* Pd3Au2Sn2 (R-3m): r²SCAN CIELAB lightness 79, CIELAB red-green coordinate a* -3, CIE b* 3, C*_ab 4